crystal, theory, remark, result
amorphous Zr46Hf31Ta23 oxide, r2SCAN with HSE06's shift, a learned potential made the glass, calculated band gap energy by the Tauc method 5.03 eV; n(633 nm) 2.164
amorphous Zn0.35In0.26Si0.26Hf0.13O1.52, r2SCAN with HSE06's shift, a learned potential made the glass, n(633 nm) 1.893
amorphous Si0.81B0.19OxNy (N/(N+O) = 0.37), r2SCAN+rVV10, a learned potential made the glass, mass per unit volume 2.407 g/cm3; Young's modulus 104 GPa; mean number of nearest neighbours around a cation 3.78; average bond length 1.635 Å; energy of formation ΔE_f -2.08 eV/atom
amorphous Al0.37Hf0.35La0.28O1.675, r²SCAN, a learned potential made the glass, ε(0) 17.3
amorphous C8Co40Fe34P18, r²SCAN, a learned potential made the glass, mass per unit volume 7.450 g/cm3; mean coordination number (MCN) 11.4; average bond length 2.476 Å; energy of formation ΔE_f -0.0300 eV/atom
amorphous Ta87Nb13 oxide, r2SCAN+rVV10, a learned potential made the glass, mass per unit volume 7.050 g/cm3; Young's modulus 89.7 GPa; mean number of nearest neighbours around a cation 5.65; average bond length 1.958 Å; energy of formation ΔE_f -3.00 eV/atom
amorphous In65Sn21Si14 oxide, r2SCAN with HSE06's shift, a learned potential made the glass, n(633 nm) 2.024
amorphous Hf0.54Ti0.35Y0.11O1.945, r²SCAN, a learned potential made the glass, ε(0) 22.7
amorphous Si0.38N0.27H0.24C0.11 (mass density 2.202 g cm⁻³), r²SCAN, a learned potential made the glass, ε(0) 6.75
"amorphous hafnium aluminum titanium oxide (Al/(Hf+Al+Ti) = 0.21, Ti/(Hf+Al+Ti) = 0.08)", r2SCAN with HSE06's shift, a learned potential made the glass, calculated band gap energy by the Tauc method 4.60 eV; n(633 nm) 2.037
amorphous In0.8Sn0.15Zn0.05O1.55, r²SCAN, a learned potential made the glass, ε(0) 16.5
amorphous Si0.38H0.33N0.29 (mass density 2.060 g cm⁻³), r2SCAN+rVV10, a learned potential made the glass, Young's modulus 75.6 GPa; average bond length 1.847 Å; energy of formation ΔE_f -0.510 eV/atom; hydrostatic stress (compression positive) -0.25 GPa
amorphous Si0.72N0.28 (mass density 2.583 g cm⁻³), r2SCAN with HSE06's shift, a learned potential made the glass; this method failed a lab check: refractive index, n(633 nm) 3.314
amorphous Si58B28Zr14 oxynitride with 7% N, r2SCAN with HSE06's shift, a learned potential made the glass, calculated band gap energy by the Tauc method 5.51 eV; n(633 nm) 1.597
amorphous Ge23Sb38Te39, r2SCAN with HSE06's shift, "a learned potential made the glass; this method failed a lab check: Tauc gap, between like materials", calculated band gap energy by the Tauc method 0.290 eV
amorphous Co56Fe16P16Hf12, r²SCAN, a learned potential made the glass, mass per unit volume 9.273 g/cm3; mean coordination number (MCN) 12.2; average bond length 2.590 Å; energy of formation ΔE_f -0.223 eV/atom
amorphous In0.73Hf0.27O1.635, r2SCAN+rVV10, a learned potential made the glass, mass per unit volume 7.637 g/cm3; Young's modulus 113 GPa; mean number of nearest neighbours around a cation 5.80; average bond length 2.143 Å; energy of formation ΔE_f -2.35 eV/atom
amorphous Hf0.73Y0.13Al0.09Si0.05OxNy (N/(N+O) = 0.06), r2SCAN+rVV10, a learned potential made the glass, mass per unit volume 8.190 g/cm3; Young's modulus 137 GPa; mean number of nearest neighbours around a cation 6.12; average bond length 2.104 Å; energy of formation ΔE_f -3.54 eV/atom
amorphous Ge21P15Se29Te35, r2SCAN with HSE06's shift, "a learned potential made the glass; this method failed a lab check: Tauc gap, between like materials", calculated band gap energy by the Tauc method 0.822 eV
amorphous Y0.56Zr0.39Nb0.05O1.745, r2SCAN+rVV10, a learned potential made the glass, mass per unit volume 5.277 g/cm3; Young's modulus 119 GPa; mean number of nearest neighbours around a cation 6.39; average bond length 2.216 Å; energy of formation ΔE_f -3.73 eV/atom
amorphous In0.81W0.13Al0.06O1.695, r²SCAN, a learned potential made the glass, ε(0) 16.7
amorphous Sn0.56Hf0.23Al0.21O1.895, r2SCAN with HSE06's shift, a learned potential made the glass, n(633 nm) 1.993
amorphous Si0.73Al0.27OxNy (N/(N+O) = 0.51), r2SCAN with HSE06's shift, a learned potential made the glass, calculated band gap energy by the Tauc method 5.20 eV; n(633 nm) 1.815
amorphous Si0.76H0.24 (mass density 2.329 g cm⁻³), r2SCAN+rVV10, a learned potential made the glass, Young's modulus 101 GPa; average bond length 2.322 Å; energy of formation ΔE_f 0.254 eV/atom; hydrostatic stress (compression positive) 5.6 GPa